First-principles data

| formula | symmetry | system | functional | work function [eV] |
|---|---|---|---|---|
| Co4MnS8(11-1) slab | C2/m | - | DFT-r2SCAN | 5.61 |
| ScZr5N4(100) slab | C2/m | - | DFT-r2SCAN | 3.30 |
| Sc2NbCrC3(001) slab | Cmcm | no spin | DFT-r2SCAN | 3.80 |
| TiNb2(010) slab | Cmcm | - | DFT-PBEsol | 4.43 |
| RuRh4(110) slab | I4/m | - | DFT-r2SCAN | 4.54 |
| La3Ir2Cu(001) slab | Pnma | - | DFT-r2SCAN | 2.88 |
| Ta4GeB(101) slab | P4/nbm | - | DFT-r2SCAN | 3.88 |
| Fe4Ni5 | P4/mmm | (310) surface | DFT-r2SCAN | 4.10 |
| SrPd2Pt3 | P6/mmm | (10-10) surface | DFT-PBEsol | 3.34 |
| Ir3Si2(10-13) slab | P-3m1 | - | DFT-r2SCAN | 5.06 |
| Ni5B2(201) slab | C2/c | no spin | RPBE | 4.80 |
| Lu2Ni3Si(10-11) slab | P63/mmc | no spin | DFT-r2SCAN | 3.19 |
| Ba2In(001) slab | Pnma | - | DFT-r2SCAN | 2.21 |
| Rh2ZnGa(103) slab | P4/mmm | - | DFT-r2SCAN | 4.48 |
| Pd6S(11-22) slab | P-31c | - | DFT-r2SCAN | 4.91 |
| Y3Ru2Au(001) slab | P4/mmm | - | DFT-r2SCAN | 4.13 |